Calculated properties

Q: What does LAK give for Al at Hf's lattice site in an m-HfO2(001) stack between TiN(111) electrodes (7.5 Å from the electrode's outer plane at interface 2, in the monoclinic HfO2, at a site bonded to 7 O, 6.3×10¹³ per cm²) (remark: one site in one model)?
A: The number of Bader electrons that the electrode gains from the defect is 0.10 and the Bader charge of the Al atom is 2.60 e.